Calculated properties

With DFT (r2SCAN), we obtain for an O atom (bonded to 2 In and 1 Ga; 3.62 Å from the defect) at interstitial H (charge -1; as a hydroxyl; nearest metals Zn at 2.3 Å, Zn at 2.4 Å, Ga at 2.5 Å, Ga at 2.6 Å and In at 2.6 Å) in amorphous indium gallium zinc oxide with an atomic ratio of In:Ga:Zn = 3:1:1 (remark: not checked against measurements; a learned potential made the glass; it may ionize in a larger cell; metals trap two of the electrons, and in HSE06 such forms are almost never as stable as charge +1; without the cell's charged background, about 0.2 eV higher per unit of positive charge; with the core hole its sign may differ) an initial-state contribution to the O 1s binding energy shift from the average over O atoms in the defect-free film of -0.15 eV and an initial-state oxygen 1s core-electron binding energy minus that of the same atom without the defect of 0.01 eV.
With scalar-relativistic r2SCAN, we obtain for an isolated N⁰–Pb⁰ atom pair (interaction energy as a fraction of the bare internuclear repulsion, lowest state identified) (remark: not checked against measurements; lacks spin-orbit coupling, which matters here) a screening function at an interatomic distance of 0.8 Å of 0.0178, a screening function at an interatomic distance of 0.9 Å of 0.0124, a screening function at an interatomic distance of 1 Å of 0.00859, a screening function at an interatomic distance of 1.1 Å of 0.00583, a screening function at an interatomic distance of 1.2 Å of 0.00381 and a screening function at an interatomic distance of 1.3 Å of 0.00234.
With HSE06 on r2SCAN geometries, we obtain for a Ga atom (bonded to 4 O; 2.54 Å from the defect) at interstitial H (charge +1; as a hydroxyl; nearest metals Ga at 2.5 Å, Ga at 2.5 Å, In at 2.7 Å, In at 2.7 Å and In at 3.0 Å) in a-InGaZnO₄ (cooling rate 3 K/ps) (remark: such values missed their lab check; a learned potential made the glass) a C_Q(⁷¹Ga) of 22.3 MHz.
With HSE06 on r2SCAN geometries, we obtain for an O atom (bonded to 1 Ga and 3 Zn at 1.91 to 2.16 Å) in amorphous indium gallium zinc oxide with an atomic ratio of In:Ga:Zn = 2:1:2 (quenched sample no. 2, free of defects) (remark: such values missed their lab check; a learned potential made the glass) a ¹⁷O QCC (C_Q) of -2.05 MHz.
Calculations on the gas-phase dissociation Mo(NtBu)(OH)2⁺ → Mo(OH)2 + NtBu⁺ (rearranged) with ωB97M-V//ωB97X-D3(BJ) (remark: not checked against measurements) yield a ΔE of dissociation at 0 K of 3.95 eV.
Calculations on a C atom (bonded to 3 F and C) of intact adsorbed CF3COOH on OH-terminated amorphous HfO₂ (6.7 OH nm⁻²) (coverage 0.84 × 10¹⁴ cm⁻²) with HSE06 ΔSCF on r2SCAN+rVV10 geometries (remark: its lab check passed, but had no case like this; one small patch, and a learned potential made the glass; at best metastable, as a reacted form is lower; a bond of the surface opens) yield a C 1s core-electron binding energy (CEBE) from the adsorbate-free substrate's vacuum level on a scale anchored to one measured line of 296.90 eV.
Calculations on HfO₂ in the polar orthorhombic Pca2_1 structure with Mo replacing 12.5% of the cations and 6.25% of the cation sites left empty for charge compensation (unstressed, one Hf₂₆Mo₄O₆₄ SQS, uniform polarization inversion, polar → tetragonal → reversed polar) with DFT-LDA (remark: not checked against measurements; the tetragonal structure is distorted) yield a ferroelectric switching energy barrier of 71.6 meV per formula unit, an energy of the switched state relative to the initial state, with the dopant sites unchanged of 36.2 meV per formula unit and a ½ΔP on switching, c-axis component of 46.5 μC/cm².
Calculations on a C atom (bonded to 3 H and C; one of 3 alike) of intact adsorbed NEt3 on dehydrated amorphous SiO₂ with strained, exposed Si sites and 1.4 free OH/nm² (coverage 0.69 × 10¹⁴ cm⁻²) with r2SCAN ΔSCF on r2SCAN+rVV10 geometries (remark: not checked against measurements; one small patch, and a learned potential made the glass; the surface is metastable, as it has a lower form) yield a core-level C 1s binding-energy shift (relative to C bonded to 3 H and C in gaseous NEt3) of 0.46 eV, an initial-state part of the C 1s shift (relative to C bonded to 3 H and C in gaseous NEt3) of 1.27 eV and a final-state (screening) part of the C 1s shift (relative to C bonded to 3 H and C in gaseous NEt3) of -0.81 eV.
Calculations on H₃O⁺-mediated Hf–O bond hydrolysis in Hf(OH)₂F–OHf(OH)₃ (HfO₂ cluster model) in aqueous solution (with 3 extra water molecules treated explicitly, 1 mol L⁻¹ etchant, via hydrolysis) with LC-ωPBE-D3(BJ)/SMD//B3LYP-D4 (remark: this method missed its lab check; the metal has fewer neighbors than in many solids, so may react far more easily than its film; the metal may hold too few waters; ωB97M-V's barriers on metals are below measured ones; forms with a further bridge, which can be much lower, were left out) yield a Gibbs free energy barrier at 25 °C (largest rise from the reactants or any preceding minimum) of 64.1 kJ mol⁻¹ and a per-bond log10 TST rate (rate in s⁻¹) for 1 M etchant at T = 25 °C of 1.6.
With transition-state theory on rev-vdW-DF2//r2SCAN+rVV10, we obtain for the reaction Mo(NtBu)2(NMe2)2 → Mo(NtBu)2(NMe2)* + NMe2* (Mo(NtBu)2(NMe2)2 = bis(tert-butylimido)bis(dimethylamido)molybdenum) at a full inhibitor layer of trimethoxy(propyl)silane (bound by Si(nPr)(OMe)3 → SiC5H13O2* + CH2O* + ½ H2; 2.0 per nm²) on clean tungsten (110) surface (1.48 nm² supercell, gas pressure 10 Pa) (remark: not checked against measurements; the inhibitors move aside, over an unknown barrier; with estimated vibrations) an Arrhenius activation energy for reaction from the adsorbed state (250 °C) of 3.40 eV, a lg(k/s⁻¹) for the reaction starting from the adsorbed state, 250 °C of -23.5 and a log10 of the reactive sticking probability at 250 °C of -37.0.
Calculations on tetragonal P42/nmc Hf₀.₅Zr₀.₅O₂ co-doped with Y on 6.25% of cation sites and F on 3.12% of anion sites (fully relaxed Hf₁₅Zr₁₅Y₂O₆₂F₂ supercell, one special quasi-random structure) with r2SCAN+rVV10 yield an effective coordination number (ECN) of Y of 7.6, an average bond length of Y of 2.298 Å, an effective coordination number (ECN) of Hf of 6.4, an average bond length of Hf of 2.130 Å, an effective coordination number (ECN) of Zr of 6.8 and an average bond length of Zr of 2.158 Å.
With r2SCAN on HSE06 geometries, we obtain for a vanadium interstitial defect in diamond cubic Si (charge +2, spin 3/2, about Td symmetry, nucleus: V with 10 Si at 2.47 to 2.76 Å, part of the defect and with the most spin) a N↑ − N↓ in the atom's Voronoi cell of 2.209 electrons.
Calculations on a (001)-oriented SrRuO₃/P4mm-BaTiO₃/SrRuO₃ heterostructure with SrO-terminated electrodes under short-circuit boundary conditions (17 cation planes thick, ending in TiO2, cubic perovskite SrRuO3 strained to fit the film, abrupt single-domain model, with Zr in place of all the outermost cations at its top interface, polarized away from the top interface) with RPBE on r2SCAN+rVV10 geometries (remark: the same calculation in HSE06 missed its lab check; a band edge is near the Fermi level in r2SCAN+rVV10, so carriers may spill into the film) yield a conduction-band offset from the electrode Fermi level (P away from the interface) of 0.69 eV, an electron Schottky barrier height with polarization pointing toward the interface of 0.13 eV, a hole SBH at the interface on the tail side of the polarization vector of 1.20 eV and a Φp (P pointing toward the interface) of 1.76 eV.
With ωB97M-V//ωB97X-D3(BJ), we obtain for the gas-phase ion-pair formation e⁻ + MoCp(NO) → MoCp⁺ + NO⁻ + e⁻ (remark: not checked against measurements; a ground state's spin is unsure; spin-contaminated) a thermochemical onset at 0 K of 8.76 eV.
Calculations on cubic zinc-blende Al₀.₇₅Sc₀.₂₅N with 25% of the cations substituted by Ga (fully relaxed Al₂₄Sc₁₂Ga₁₂N₄₈ supercell, one special quasi-random structure) with r2SCAN+rVV10 yield an effective coordination number (ECN) of Al of 4.0, an average bond length of Al of 1.907 Å, an effective coordination number (ECN) of Sc of 4.0, an average bond length of Sc of 2.065 Å, an effective coordination number (ECN) of Ga of 4.0 and an average bond length of Ga of 1.957 Å.
With r2SCAN+rVV10, we obtain for the reaction N-H* + HfCl4 → N-HfCl3* + HCl at a full inhibitor layer of trichloro(propyl)silane (bound by Si(nPr)Cl3 + H* → SiC3H7Cl2* + HCl; 2.6 per nm²) on NH₂/NH-terminated amorphous Si₃N₄ (4.3 NH₂/nm², 4.3 NH/nm²) (lateral cell area: 1.16 nm²) (remark: an unconfirmed saddle; one patch of a glass that a learned potential made; the slab has a lower form) a Bader charge of the reacting H atom at the transition state of 0.43 e, a Bader charge of the reacting Hf atom at the transition state of 2.45 e and a Bader charge of the reacting Cl atom at the transition state of -0.59 e.